Calculated properties

Compound, Symmetry, System, Functional, Result
trigonal Si2CGe, P3m1, "B substituting for C (site 2 of 2), 12.5% B-doped", DFT-PBEsol, density of electronic states g(E) within roughly 0.4 eV on either side of the Fermi level 0.159 states/eV per atom
NiAs-type SnCu, P6_3/mmc, "neutral Cu vacancy, calculated in a cell of 32 atoms", r²SCAN+D3(BJ)-ATM, density of electronic states g(E) within roughly 0.4 eV on either side of the Fermi level 0.292 states/eV per atom
monoclinic Ta2Se5, C2/m, -, PBE+D3(BJ), density of electronic states g(E) within roughly 0.4 eV on either side of the Fermi level 0.428 states/eV per atom
hexagonal Nb4AlC3, P6_3/mmc, "Ga substituting for Al, 16.7% Ga-doped", LAK, density of electronic states g(E) within roughly 0.4 eV on either side of the Fermi level 0.301 states/eV per atom
cubic columbium (Nb), Im-3m, "substitutional Hf, 1/32 substitution", DFT-PBE, density of electronic states g(E) within roughly 0.4 eV on either side of the Fermi level 1.395 states/eV per atom
NbN, Amm2, "neutral Nb vacancy, under -0.75% of biaxial strain in the (11-20) plane, 32-atom cell", DFT-PBE, density of electronic states g(E) within roughly 0.4 eV on either side of the Fermi level 0.234 states/eV per atom
Heusler Ni2MnIn, -, "neutral In vacancy, calculated in a cell of 32 atoms", DFT-PBE, density of electronic states g(E) within roughly 0.4 eV on either side of the Fermi level 0.703 states/eV per atom; spin polarisation near the Fermi level -28.50 %; M_tot per cell 33.72 μ_B; highest spin moment of any atom 3.649 μ_B
trigonal NbSnS4, P3m1, "neutral native Sn interstitial, calculated in a cell of 24 atoms", PBE+D3(BJ), density of electronic states g(E) within roughly 0.4 eV on either side of the Fermi level 0.337 states/eV per atom
orthorhombic WMoN2, Pmm2, -, optB88-vdW, density of electronic states g(E) within roughly 0.4 eV on either side of the Fermi level 0.544 states/eV per atom
monoclinic HfTiV2O8, Cm, -, PBE+rVV10L, density of electronic states g(E) within roughly 0.4 eV on either side of the Fermi level 0.242 states/eV per atom; spin polarisation near the Fermi level 90.10 %; highest spin moment of any atom 1.038 μ_B
monoclinic TaNbW2, P2/m, "Zr substituting for Nb, 25% Zr-doped", DFT (LDA), density of electronic states g(E) within roughly 0.4 eV on either side of the Fermi level 0.784 states/eV per atom
monoclinic Pt2SSe2Te, Pm, "Bi substituting for Se (site 1 of 2), 12.5% Bi-doped", PBE+D3(BJ), density of electronic states g(E) within roughly 0.4 eV on either side of the Fermi level 0.279 states/eV per atom
HfTh3Pd12, P-3m1, "neutral H interstitial, 32-atom cell", r²SCAN+D3(BJ)-ATM, density of electronic states g(E) within roughly 0.4 eV on either side of the Fermi level 0.229 states/eV per atom
hexagonal SrZn3Cu2, P6/mmm, -, DFT-r2SCAN, density of electronic states g(E) within roughly 0.4 eV on either side of the Fermi level 0.460 states/eV per atom; mixing enthalpy with respect to P6/mmm SrCu5 and P6/mmm SrZn5 -20.70 meV per atom
tetragonal MnFeCo3Ni3, P4mm, "Pd substituting for Ni (next to 4 Co, 4 Fe and 4 Ni), 8.33% Pd-doped", DFT (LDA), density of electronic states g(E) within roughly 0.4 eV on either side of the Fermi level 1.367 states/eV per atom; spin polarisation near the Fermi level -10.86 %; M_tot per cell 44.97 μ_B; highest spin moment of any atom 2.663 μ_B
orthorhombic W2MoSi6, Fmmm, -, WC, density of electronic states g(E) within roughly 0.4 eV on either side of the Fermi level 0.130 states/eV per atom
hexagonal HfReS2Se2, P-6m2, -, PBE+D3(BJ), density of electronic states g(E) within roughly 0.4 eV on either side of the Fermi level 0.417 states/eV per atom
cubic TaRu3, Pm-3m, -, DFT-PBE, density of electronic states g(E) within roughly 0.4 eV on either side of the Fermi level 1.115 states/eV per atom
hexagonal WSiC2, P6_3mc, "Bi substituting for Si, 25% Bi-doped", DFT-r2SCAN, density of electronic states g(E) within roughly 0.4 eV on either side of the Fermi level 0.299 states/eV per atom
ZrNb2N3, Amm2, -, DFT-r2SCAN, density of electronic states g(E) within roughly 0.4 eV on either side of the Fermi level 0.375 states/eV per atom
orthorhombic HfZr3N4, Pmmm, "Bi substituting for Zr (site 1 of 2), 8.33% Bi-doped", DFT-r2SCAN, density of electronic states g(E) within roughly 0.4 eV on either side of the Fermi level 0.294 states/eV per atom
θ-tantalum(III) nitride, P-6m2, "S substituting for N, 1/18 substitution", DFT-r2SCAN, density of electronic states g(E) within roughly 0.4 eV on either side of the Fermi level 0.074 states/eV per atom
rhombohedral Hf2Mo2C3, R3m, "W substituting for Mo (3-fold site), 1/8 substitution", DFT-r2SCAN, density of electronic states g(E) within roughly 0.4 eV on either side of the Fermi level 0.404 states/eV per atom
rhombohedral TiTaC2, R-3m, -, r²SCAN+SOC, density of electronic states g(E) within roughly 0.4 eV on either side of the Fermi level 0.277 states/eV per atom